| formula | symmetry | functional | remark | result |
|---|---|---|---|---|
| monoclinic VHf₂Te₄ | C2/m, no. 12 | r²SCAN+rVV10 | - | formation energy -0.83 eV per atom |
| tetragonal AgMg₂Y₃ | P4/mmm, no. 123 | DFT-r2SCAN | - | absorption of a small sphere in water (400 to 700 nm) 22 μm²/μm³; absorption of a small sphere in water (700 to 1350 nm) 7.6 μm²/μm³ |
| trigonal WLu₂Ba₃O₉ | P3̄m1, no. 164 | DFT-r2SCAN | - | electron mass (in the ab plane) 1.0 m_e; electron mass (along c) 1.6 m_e |
| orthorhombic PtSc₂Sb | Amm2, no. 38 | DFT-r2SCAN | - | interband ε2 (3 eV) 14; interband ε2 (5 eV) 9.3 |
| PdSn3 | Cmce | DFT-r2SCAN | - | nearest neighbours (Pd–Sn) 2.81 Å |
| tetragonal Fe₄YSb₂ | P4₂/mnm, no. 136 | DFT-r2SCAN | - | resistivity times mean free path along worst axis 30.5 ×10⁻¹⁶ Ω m²; spin polarisation of current 13 % |
| La3PdPt3 | Imm2 | DFT-r2SCAN | - | mean Bader basin volume (La) 21.6 Å³; mean Bader basin volume (Pd) 23.2 Å³; mean Bader basin volume (Pt) 27.5 Å³ |
| rhombohedral HfSm₃Tl₃S₈ | R3̄m, no. 166 | r²SCAN+rVV10 shifted to the HSE06 gap | 4f levels left out | theoretical onset above band gap 1.03 eV; onset of direct absorption at 10 per μm 3.26 eV; direct absorption at 589 nm 0.015 per μm; efficiency of an ideal solar cell 0.5 μm thick by direct absorption 7.4 % |